Computed values

With PBEsol ΔSCF on r²SCAN+rVV10 geometries, we obtain for a Mg atom (bonded to 3 C, and to 3 O of the surface) of intact adsorbed MgCp2 on clean monoclinic HfO2(-111) slab (adsorbed at an areal density of 0.76/nm²) (remark: its lab check passed, but had no case like this; partly dissociated, with a bond stretched by over 18%; its calibration, in a metal, may not carry over) a Mg 2p3/2 BE (vs. E_vac of the adsorbate-free surface, one-point calibration to experiment) of 55.22 eV.